Task: estimate the AM05 result for VMnPSb in P3m1, #156 (at 2 gigapascals).
Answer: D(E) averaged from about 0.2 eV below to about 0.2 eV above EF 0.580 states/eV per atom, mean carrier speed at the Fermi energy 2.259 10⁵ m/s, spin polarization near the Fermi level -29.55 % and highest spin moment of any atom 1.898 μB